BaSrH2N2 (#38); MACE-MPA-0 (machine-learned potential); formation energy referenced to the Cmcm phases of SrHN and BaHN: 28.27 meV per atom
BaSr3H4N4 (#44); DFT-HSE06 (remark: doubtful: it includes the strain energy of another functional's geometry); formation energy referenced to the Cmcm phases of SrHN and BaHN: 12.27 meV per atom